Calculated properties

HSE06 predicts that neutral Li at an interstitial site (Li<sub>i</sub>) in Be<sub>3</sub>CdZn<sub>3</sub>S<sub>7</sub> (R3m, No. 160) (supercell size: 42 atoms) (remark: doubtful) has a total magnetic moment per cell of 0.000 μ_B and a maximum atom-resolved spin moment of 0.000 μ_B. MS-PBEl gives a neutral vacant Ga site (VGa) (site 3 of 5) in ordered Ga<sub>0.625</sub>Al<sub>0.375</sub>P<sub>0.625</sub>As<sub>0.375</sub> (P1, No. 1) (supercell size: 32 atoms) (remark: doubtful: the moment doesn't fit the electron count, so bands are partly filled on this k-mesh) a total magnetic moment per cell of 0.776 μ_B and a maximum atom-resolved spin moment of 0.112 μ_B. r2SCAN gives a neutral vacant F site (Va<sub>F</sub>) (site 3 of 5) in Li<sub>3</sub>VOF<sub>5</sub> (P1, No. 1) (supercell size: 30 atoms) a total magnetic moment per cell of 4 μ_B and a maximum atom-resolved spin moment of 1.409 μ_B. LDA predicts that Mn substituting for Hg in montroydite (HgO) (Pnma) (1 in 16) (remark: doubtful: the moment doesn't fit the electron count, so bands are partly filled on this k-mesh) has a total magnetic moment per cell of 3.97 μ_B and a maximum atom-resolved spin moment of 3.773 μ_B. r2SCAN predicts that Si incorporated on the Bi sublattice (SiBi) in KBiO<sub>2</sub> (C2/c, No. 15) (sublattice concentration 1/8) has a total magnetic moment per cell of 1 μ_B and a maximum atom-resolved spin moment of 0.045 μ_B. PBEsol gives a neutral Fr vacancy in FrYO2 (P63/mmc) (32-atom cell) (remark: doubtful: the moment doesn't fit the electron count, so bands are partly filled on this k-mesh) a total magnetic moment per cell of 0.541 μ_B and a maximum atom-resolved spin moment of 0.043 μ_B. BLYP gives a neutral As interstitial (As<sub>i</sub>) in K<sub>2</sub>PtAs<sub>2</sub> (C2/c, No. 15) (supercell size: 30 atoms) (remark: doubtful) a total magnetic moment per cell of 0.330 μ_B and a maximum atom-resolved spin moment of 0.072 μ_B. HSE06 predicts that Cd substituting for Pd in VPd3 (Pm-3m) (1 in 24) (remark: not the ground state; doubtful) has a total magnetic moment per cell of 15.38 μ_B. r2SCAN predicts that C incorporated on the O sublattice (CO) (5-fold site) in Ca<sub>2</sub>SnO<sub>4</sub> (Pbam, No. 55) (sublattice concentration 1/32) has a total magnetic moment per cell of 2 μ_B. PBEsol+U predicts that In incorporated on the Cu sublattice (InCu) in triclinic CuWO<sub>4</sub> (sublattice concentration 1/4) (remark: not the ground state) has a total magnetic moment per cell of 2 μ_B and a maximum atom-resolved spin moment of 0.537 μ_B. PBEsol predicts that a neutral vacant Al site (VAl) (site 1 of 4) in Al<sub>7</sub>As<sub>4</sub>Sb<sub>3</sub> (Imm2, No. 44) (supercell size: 28 atoms) (remark: doubtful) has a total magnetic moment per cell of 0.218 μ_B and a maximum atom-resolved spin moment of 0.040 μ_B. WC gives Nb incorporated on the Ca sublattice (NbCa) in triclinic CaGe<sub>2</sub>O<sub>5</sub> (16.7% Nb-doped) (remark: doubtful: the moment doesn't fit the electron count, so bands are partly filled on this k-mesh) a total magnetic moment per cell of 1.994 μ_B and a maximum atom-resolved spin moment of 1.594 μ_B. HISS predicts that a neutral vacant Sc site (VSc) (4-fold site) in Sc<sub>6</sub>RuCo (I4/mmm, No. 139) (supercell size: 32 atoms) (remark: doubtful) has a total magnetic moment per cell of 9.006 μ_B. GAM predicts that Sb incorporated on the S sublattice (SbS) (next to 2 Hg and 2 Zn) in HgZn<sub>2</sub>S<sub>3</sub> (Cm, No. 8) (sublattice concentration 1/15) has a total magnetic moment per cell of 0.999 μ_B and a maximum atom-resolved spin moment of 0.187 μ_B. AM05 gives Pb incorporated on the Al sublattice (PbAl) in AlSb (sublattice concentration 1/27) (remark: doubtful) a total magnetic moment per cell of 0.249 μ_B and a maximum atom-resolved spin moment of 0.023 μ_B. MS-PBEl gives Ti incorporated on the Lu sublattice (TiLu) in LuCuO<sub>2</sub> (P6<sub>3</sub>/mmc, No. 194) (sublattice concentration 1/8) a total magnetic moment per cell of 1 μ_B and a maximum atom-resolved spin moment of 0.883 μ_B. v2-sregTM predicts that Fe incorporated on the Si sublattice (FeSi) (site 2 of 4) in Sn<sub>4</sub>Si<sub>4</sub>C<sub>5</sub>Ge<sub>3</sub> (P1, No. 1) (sublattice concentration 1/8) (remark: doubtful) has a total magnetic moment per cell of 1.98 μ_B. r2SCAN gives Sn substituting for Tl in NaMoTl2F6 (Fm-3m) (1 in 8) (remark: doubtful: the moment doesn't fit the electron count, so bands are partly filled on this k-mesh) a total magnetic moment per cell of 12.1 μ_B and a maximum atom-resolved spin moment of 2.562 μ_B. BEEF-vdW predicts that Gd incorporated on the vanadium sublattice (Gd<sub>V</sub>) (9-fold site) in beta-V<sub>2</sub>O<sub>5</sub> (sublattice concentration 1/8) has a total magnetic moment per cell of 7 μ_B and a maximum atom-resolved spin moment of 6.757 μ_B. LDA (VWN) predicts that Au incorporated on the In sublattice (AuIn) in InGaZnO<sub>4</sub> (R3m, No. 160) (sublattice concentration 1/4) (remark: doubtful: the moment doesn't fit the electron count, so bands are partly filled on this k-mesh) has a total magnetic moment per cell of 1.626 μ_B and a maximum atom-resolved spin moment of 0.699 μ_B. PBEsol gives vanadium incorporated on the In sublattice in hexagonal Ni<sub>3</sub>In (sublattice concentration 1/6) a total magnetic moment per cell of 0.000 μ_B and a maximum atom-resolved spin moment of 0.000 μ_B. LDA predicts that Sn incorporated on the In sublattice (SnIn) (site 4 of 5) in In<sub>5</sub>Ga<sub>2</sub>PSb<sub>6</sub> (R3m, No. 160) (20% Sn-doped) (remark: doubtful) has a total magnetic moment per cell of 0.100 μ_B and a maximum atom-resolved spin moment of 0.048 μ_B. r2SCAN+rVV10 gives a neutral vacant O site (VO) in Sr<sub>2</sub>FeTaO<sub>6</sub> (Fm-3m, No. 225) (supercell size: 30 atoms) (remark: not the ground state) a total magnetic moment per cell of 13 μ_B. N12-SX predicts that Ca incorporated on the Ru sublattice (CaRu) in C54 RuAl<sub>2</sub> (sublattice concentration 1/8) (remark: doubtful) has a total magnetic moment per cell of 0.000 μ_B.